Computed values

Crystal; Symmetry; Case; experiment; Method; Result
6H-SiC; #186; -; band gap = 3.0 eV (6H, indirect); HSE06; calculated band gap 2.91 eV
LaWB4; #55; -; -; HSE06; "free path beyond which half of the heat is carried at 300 K by the Boltzmann equation in HSE06 215.8 nm; share of the heat-carrying phonons' scattering that is by four-phonon collisions at 300 K by the Boltzmann equation in HSE06 2.3 %"
theta-Ni2Si; P63/mmc; (10-12) surface, no spin; -; r2SCAN; surface energy 1.96 J/m2
CuI; #12; -; CuI (F-43m): band gap = 3.0 eV (approximate); HSE06; calculated least direct gap 1.08 eV
rocksalt InP; -; -; -; r2SCAN, from the Fermi surface; mean plasma frequency 6.28 eV
BeSiP2; #122; temperature: 300; -; r2SCAN; lattice thermal conductivity along c at 300 K by the Boltzmann equation in r2SCAN 131.61 W/(m K)
Bi3Ni2TaO9; #158; temperature: 300; -; Boltzmann equation in PET-OMat, on a structure that the potential relaxed and DFT didn't; "mean width of the phonons, as a share of their frequency, at 300 K by the Boltzmann equation in a learned potential 5.58 %; share of the lattice thermal conductivity that is tunnelling between modes at 300 K by the Boltzmann equation in a learned potential 29.07 %; share of the heat-carrying phonons' scattering that is by four-phonon collisions at 300 K by the Boltzmann equation in a learned potential 12.2 %; free path beyond which half of the heat is carried at 300 K by the Boltzmann equation in a learned potential 21.2 nm"
MgMo2S4; #2; -; -; HSE06; "calculated least direct gap 1.38 eV; density 4.78 g/cm³; energy above competing phases 45 meV/atom"